First-principles data

DFT-r2SCAN predicts that Sm3Ni6Ga2 (space group Im-3m) has an interband ε2 (3 eV) of 11 and an interband ε2 (5 eV) of 7.0.
DFT-r2SCAN predicts that Zr4RuZn3 (space group P4/mmm, #123) has an interband ε2 (3 eV) of 15 and an interband ε2 (5 eV) of 8.3.
DFT-r2SCAN gives Co2Ni9Zn (space group P4/mmm) an interband ε2 (3 eV) of 12 and an interband ε2 (5 eV) of 4.5.
DFT-r2SCAN gives Mg4IrPt3 (space group P4/mmm, #123) an interband ε2 (0.5 eV) of 56, an interband ε2 (0.75 eV) of 50, an interband ε2 (1 eV) of 44, an interband ε2 (1.25 eV) of 36, an interband ε2 (1.5 eV) of 29 and an interband ε2 (2 eV) of 18.